Within DFT-r2SCAN, Pd3Si2 (R-3m) (+2.4% biaxial strain in the (0001) plane) is found to have a perpendicular strain ε⊥ along the (0001) normal of -1.891 %.
Within r2SCAN+D3(BJ), CdI2-type vanadium ditelluride (biaxially strained by -3% in the (0001) plane) is found to have a perpendicular strain ε⊥ along the (0001) normal of 5.806 %.
Zn4SSe3 (P3m1) (-0.5% biaxial strain in the (0001) plane) was studied in DFT-r2SCAN, where its perpendicular strain ε⊥ along the (0001) normal equals 0.291 %.
CoIr3Sb4Te4 (R3) (+2.4% biaxial strain in the (0001) plane) was studied in DFT-HSE06, where its perpendicular strain ε⊥ along the (0001) normal equals -1.442 %.
GeAs2Te4 (R-3m) (+2.4% biaxial strain in the (0001) plane) was studied in r2SCAN+rVV10, where its perpendicular strain ε⊥ along the (0001) normal equals -2.830 %.
Within DFT-r2SCAN, RbCd4P2As (R-3m) (+1.5% biaxial strain in the (0001) plane) is found to have a perpendicular strain ε⊥ along the (0001) normal of -1.100 %.
Within HSE06+D3, PbBrI (R-3m) (biaxially strained by +1% in the (0001) plane) is found to have a perpendicular strain ε⊥ along the (0001) normal of -1.015 %.
Mg2Zn3S4Te (R3m) (-1.5% biaxial strain in the (0001) plane) was studied in DFT-HSE06, where its perpendicular strain ε⊥ along the (0001) normal equals 0.924 %.
MgZnS2 (P3m1) (+2.4% biaxial strain in the (0001) plane) was studied in DFT-r2SCAN, where its perpendicular strain ε⊥ along the (0001) normal equals -1.770 %.
wurtzite beryllium telluride (P63mc) (biaxially strained by -1.2% in the (0001) plane) was studied in DFT-r2SCAN, where its perpendicular strain ε⊥ along the (0001) normal equals 0.371 %.
Within DFT-PBEsol, magnesite (magnesium carbonate) (biaxially strained by -1.5% in the (0001) plane) is found to have a perpendicular strain ε⊥ along the (0001) normal of 1.259 %.
the sodium iron sulfide NaFeS3 (R-3) (biaxially strained by +2% in the (0001) plane) was studied in DFT-r2SCAN, where its perpendicular strain ε⊥ along the (0001) normal equals -1.980 %.
Al6As5Sb (P3m1) (biaxially strained by +1.5% in the (0001) plane) was studied in DFT-r2SCAN, where its perpendicular strain ε⊥ along the (0001) normal equals -0.703 %.
the cesium zinc phosphide Cs4ZnP2 (R-3m) (biaxially strained by -0.8% in the (0001) plane) was studied in DFT-r2SCAN, where its perpendicular strain ε⊥ along the (0001) normal equals 0.332 %.
Be3ZnS2Se2 (R3m) (biaxially strained by -1.5% in the (0001) plane) was studied in DFT-r2SCAN, where its perpendicular strain ε⊥ along the (0001) normal equals 0.655 %.
SiSTe (R-3m) (biaxially strained by +0.75% in the (0001) plane) was studied in r2SCAN+D3(BJ), where its perpendicular strain ε⊥ along the (0001) normal equals -0.228 %.
InGa3Te3S (P3m1) (biaxially strained by +1% in the (0001) plane) was studied in r2SCAN+D3(BJ), where its perpendicular strain ε⊥ along the (0001) normal equals -0.609 %.
the titanium selenide Ti2Se3 (R-3c) (biaxially strained by -0.5% in the (0001) plane) was studied in DFT-r2SCAN, where its perpendicular strain ε⊥ along the (0001) normal equals 0.394 %.
Within DFT-r2SCAN, SnGe3C2 (P3m1) (biaxially strained by +0.8% in the (0001) plane) is found to have a perpendicular strain ε⊥ along the (0001) normal of -0.283 %.
Within DFT-r2SCAN, the scandium aluminum nitride Sc2AlN3 (P-3m1) (biaxially strained by +0.8% in the (0001) plane) is found to have a perpendicular strain ε⊥ along the (0001) normal of -0.295 %.
tin disulfide (SnS2) (R-3m) (biaxially strained by +1.6% in the (0001) plane) was studied in r2SCAN+D3(BJ), where its perpendicular strain ε⊥ along the (0001) normal equals -1.248 %.
the gold chromium oxide Au2CrO2 (P-3m1) (biaxially strained by +0.5% in the (0001) plane) was studied in DFT-r2SCAN, where its perpendicular strain ε⊥ along the (0001) normal equals -0.350 %.
wurtzite aluminum phosphide (P63mc) (biaxially strained by +0.8% in the (0001) plane) was studied in DFT-r2SCAN, where its perpendicular strain ε⊥ along the (0001) normal equals -0.368 %.
KNa2LaI6 (R3) (+0.5% biaxial strain in the (0001) plane) was studied in DFT-r2SCAN, where its perpendicular strain ε⊥ along the (0001) normal equals -0.515 %.
Within DFT-r2SCAN, Mo2CrMn3 (R-3m) (-0.5% biaxial strain in the (0001) plane) is found to have a perpendicular strain ε⊥ along the (0001) normal of 0.489 %.
ZnAlAsS (R3m) (biaxially strained by -3.6% in the (0001) plane) was studied in DFT-r2SCAN, where its perpendicular strain ε⊥ along the (0001) normal equals 1.984 %.
the titanium cobalt germanide TiCoGe (P-62m) (biaxially strained by +2.4% in the (0001) plane) was studied in DFT-PBEsol, where its perpendicular strain ε⊥ along the (0001) normal equals -2.937 %.
WMo2O8 (P-3m1) (+1.5% biaxial strain in the (0001) plane) was studied in r2SCAN+rVV10, where its perpendicular strain ε⊥ along the (0001) normal equals -3.590 %.
the scandium indium nitride ScInN2 (R-3m) (biaxially strained by -1.5% in the (0001) plane) was studied in DFT-PBEsol, where its perpendicular strain ε⊥ along the (0001) normal equals 0.807 %.
Within DFT-r2SCAN, Sn6SiC (P3m1) (biaxially strained by -0.75% in the (0001) plane) is found to have a perpendicular strain ε⊥ along the (0001) normal of 0.377 %.
Within DFT-r2SCAN, Ge2Sn3 (R3m) (biaxially strained by +3% in the (0001) plane) is found to have a perpendicular strain ε⊥ along the (0001) normal of -1.317 %.
LaFClI (R3m) (biaxially strained by +0.75% in the (0001) plane) was studied in HSE06+D3, where its perpendicular strain ε⊥ along the (0001) normal equals -0.458 %.